Simulation summary

Crystal; System; Functional; Remark; Specific resistance added to the clean boundary's [fΩ m²]; Specific resistance [fΩ m²]; Mean electron reflection probability [%]; Landauer conductance per area [×10¹⁵ S/m²]
Ru-decorated Σ3(111)/[11̄0] coherent twin GB in fcc-Ir; taking the place of iridium atoms, 5.21 solute atoms per square nanometre; LAK + Landauer transport; "the same calculation in r2SCAN missed its lab check on pure metals' clean boundaries; the solute hardly binds there; the solute's site lies off the boundary plane; may not be converged"; 0.0368; 0.136; 20.2; 1.483
W substituting for Ni at the Σ9 (221)[1-10] symmetric tilt grain boundary in CsCl-type NiAl; 1.35 solute atoms per nm²; LAK + Landauer transport; "the same calculation in r2SCAN missed its lab check on pure metals' clean boundaries; a lower structure may exist; may not be converged"; 0.1; 1.28; 57.6; 0.4491
F solute at the Σ9 (114)[11̄0] STGB in bcc W; at interstitial sites, 4.69 atoms nm⁻² of solute; LAK + Landauer transport; "the same calculation in r2SCAN missed its lab check on pure metals' clean boundaries; the solute changed the boundary's structure; may not be converged"; 0.55; 2.09; 61.5; 0.2943
Ti_Si substitutional defect at the (111) twin boundary of MnP-type NiSi; solute coverage of 0.88 nm⁻²; r²SCAN + Landauer transport; "this method missed its lab check on pure metals' clean boundaries; may not be converged"; 0.1; 1.66; 50.4; 0.3039
Sn in the core of the Σ5 (001) CSL twist boundary in bcc Mo; taking the place of molybdenum atoms, 2.01 solute atoms per square nanometre; r²SCAN + Landauer transport; "this method missed its lab check on pure metals' clean boundaries; may not be converged"; 0.1; 1.22; 60.0; 0.4933
Sn at the (11-23)[1-100] symmetric tilt grain boundary in hcp Ru; substituting for Ru, 1.21 solute atoms per nm²; r²SCAN + Landauer transport; "this method missed its lab check on pure metals' clean boundaries; may not be converged"; 0.001; 0.651; 53.1; 0.8167
Ni at the fcc Cu Σ7 (111) twist GB; taking the place of copper atoms, 0.86 solute atoms per square nanometre; LAK + Landauer transport; "the same calculation in r2SCAN missed its lab check on pure metals' clean boundaries; the solute hardly binds there; the solute's site lies off the boundary plane; the solute changed the boundary's structure; may not be converged"; 0.011; 0.116; 11.5; 0.9880
W substituting for Al at the Σ3 (112)[11̄0] symmetric tilt grain boundary of L1₂ Al₃Sc; solute coverage of 1.22 nm⁻²; r²SCAN + Landauer transport; "this method missed its lab check on pure metals' clean boundaries; may not be converged"; 0.020; 1.79; 50.2; 0.2797
Ti substituting for Co at the Σ9 (221)[1-10] symmetric tilt grain boundary in fluorite CoSi2; 2.36 solute atoms per nm²; LAK + Landauer transport; "the same calculation in r2SCAN missed its lab check on pure metals' clean boundaries; the solute changed the boundary's structure; may not be converged"; 0.4; 2.45; 66.4; 0.2709
Ti impurity in a Σ7 [1̄11](321) symmetric tilt boundary of FCC Rh; taking the place of rhodium atoms, 1.23 solute atoms per square nanometre; PBEsol + Landauer transport; "the same calculation in r2SCAN missed its lab check on pure metals' clean boundaries; the solute hardly binds there; the solute's site lies off the boundary plane; may not be converged"; 0.032; 0.539; 55.3; 1.027
H at the Σ3 (111)[1-10] symmetric tilt grain boundary (coherent twin) in fcc Al; interstitial, 2.89 solute atoms per nm²; LAK + Landauer transport; "the same calculation in r2SCAN missed its lab check on pure metals' clean boundaries; the solute hardly binds there; the solute's site lies off the boundary plane; may not be converged"; 0.093; 0.227; 23.8; 1.046
Si substituting for Al at the Σ5 (310)[001] symmetric tilt grain boundary in θ-CuAl2; solute coverage of 1.1 nm⁻²; PBEsol + Landauer transport; "the same calculation in r2SCAN missed its lab check on pure metals' clean boundaries; may include another fault beside the boundary; may not be converged"; 0.033; 0.480; 31.5; 0.6552
Mn substituting for Al at the Σ7 (321)[-111] symmetric tilt grain boundary in CsCl-type RuAl; 1.0 solute atoms per nm²; PBEsol + Landauer transport; "the same calculation in r2SCAN missed its lab check on pure metals' clean boundaries; the solute hardly binds there; the solute's site lies off the boundary plane; what a magnetic solute adds depends strongly on the functional; may not be converged"; 0.17; 1.24; 62.8; 0.5083
interstitial O at the (112)[1-10] symmetric tilt grain boundary in C11b MoSi2; solute coverage of 1.22 nm⁻²; LAK + Landauer transport; "the same calculation in r2SCAN missed its lab check on pure metals' clean boundaries; may not be converged; sensitive to the cell, as the crystal has few channels"; -3.7; 12.6; 59.5; 0.04708
Co-for-Ti substitution at the (101) twin boundary of C54-TiSi₂; 1.24 at./nm² of solute, a < b < c; LAK + Landauer transport; "the same calculation in r2SCAN missed its lab check on pure metals' clean boundaries; may not be converged"; 0.64; 1.60; 50.9; 0.3174